Computed values

formula	case	theory	nearest-neighbour H_ads–Ru_surf distance [Å]
atomic H adsorbed on Ru(0001) precovered with 1.3 dmbd per nm²	1.59 nm² cell, dmbd: 2,3-dimethylbutadiene	rev-vdW-DF2	1.90